Crystal  Case  Theory  Remark  Core-level Ta 4f7/2 binding-energy shift (relative to Ta bonded to 4 N in gaseous Ta(NtBu)(NEt2)3) [eV]
hydroxylated monoclinic HfO2(-111), with 2.3 terminal OH and 2.3 bridging OH per nm²  Ta atom (in C16H40N4Ta; bonded to 4 N, and to O of the surface) of reacted Ta(NtBu)(NEt2)3 (turned into C16H40N4Ta (with H from the slab, on O)), coverage 0.57 per nm²  HSE06 ΔSCF on r2SCAN+rVV10 geometries  not checked against measurements; other products may be lower; less sure for a transition metal in a compound  0.44